## amorphous SiO2 with 4.1 OH per nm², reaction O-[C3H9Si]* + HfI4 → O-HfI3* + [C3H9Si]I at a full inhibitor layer of (dimethylamino)trimethylsilane (bound by SiMe3(NMe2) + H* → SiC3H9* + C2H7N; 2.8 per nm²), 1.45 nm² cell
r2SCAN+rVV10 results
remark: one patch of a glass that a learned potential made; the slab has a lower form
Bader charge of the reacting O atom at the transition state: -1.54 e
Bader charge of the reacting Si atom at the transition state: 2.75 e
Bader charge of the reacting Hf atom at the transition state: 2.18 e
Bader charge of the reacting I atom at the transition state: -0.50 e